{"compound": "AgIn2F7", "space_group": "R-3m, no. 166", "system": "ε_[0001] = -2.25%, uniaxial", "method": "r²SCAN", "V/N [A^3/atom]": 13.2}
{"compound": "Zr3AlC", "space_group": "Pm-3m, no. 221", "system": "(001)-plane biaxial strain: +1%", "method": "r²SCAN", "V/N [A^3/atom]": 18.7}